Q: What does PBEsol give for Cr2ScYO8 [I-4m2, no. 119]?
A: The formation energy is -2.6 eV atom⁻¹.

Task: estimate the PBEsol result for Co substituting for Cu in Ca2YCu2 [P4/mbm] (1 in 12) (remark: doubtful).
Answer: substitutional energy 0.6 eV

Task: estimate the mBEEF result for a S dopant on a Se site (site 1 of 2) in NiPd3Se6 [R3, no. 146] (1-in-24 replacement) (remark: doubtful: it includes the strain energy of another functional's geometry).
Answer: substitutional energy 0.1 eV

Task: estimate the r²SCAN+rVV10 result for a neutral Pd vacancy (site 3 of 5) in Pd14CrTe [P4/mmm, no. 123] (32-site supercell) (remark: doubtful).
Answer: cell spin magnetic moment 4.867 Bohr magnetons